DFT results

W on Ga's site with added H near the interface of amorphous SiO2 on amorphous InGaZnO4 (model 2), 1.8 Å into the amorphous InGaZnO4 from interface 1 | HSE06 (remark: one site in one model; shallow levels aren't counted; the passivant doesn't stay bonded at the defect; includes a wider rearrangement of the stack) | equilibrium charge state over the entire bandgap of amorphous InGaZnO4 4 e
Sn on Ga's site near the interface of amorphous Al2O3 on amorphous InGaZnO4, 0.4 Å into the amorphous InGaZnO4 from interface 2, at a site bonded to 5 O | r2SCAN (remark: one site in one model; shallow levels aren't counted) | equilibrium charge state over the entire bandgap of amorphous InGaZnO4 1 e